Ge₂Mn₃SiZr₃(101̄0) surface [P6̄2m], 22.7 Å thick layer by GGA-PBEsol => net magnetic moment μ 0.68 μB/atom
zircon-type thulium orthovanadate by GGA-PBEsol => net magnetic moment μ 0.33 μB/atom
Co₈Sn(100) surface [I4/mmm], 11.3 Å thick layer by r²SCAN => net magnetic moment μ 1.63 μB/atom
Ba₄FeGaSe₂ [Pm] by HSE => net magnetic moment μ 0.29 μB/atom